Li2MnNi2O5 in C2/m was studied in r2SCAN+U, where its mass per unit volume equals 5.09 g/cm^3 and its ΔE vs. competing phases equals 32 meV atom⁻¹.

caesium tetraiodomercurate in P21/m was studied in HSE06 with spin-orbit coupling, where its minimum direct gap minus fundamental gap from HSE06 with spin-orbit coupling equals 0.00 eV and its HSE06 energy gap without minus with spin-orbit interaction equals 0.21 eV.